[r²SCAN+rVV10] CoS3 (cobalt sulfide) (space group Pnnm): E_f = -0.38 eV/atom
[r2SCAN] LuIrB4 (lutetium iridium boride) (space group Cmmm): modulus of rigidity = 151 GPa, Young's modulus of elasticity = 376 GPa
[r2SCAN] ScTiO3 (scandium titanium oxide) (space group R32) (remark: the magnetic order is undecided): magnetic moment per atom = 0.20 μB per atom
[r²SCAN+rVV10] Na3Mo2Br9 (sodium molybdenum bromide) (space group P-62m): magnetic moment per atom = 0.00 μB per atom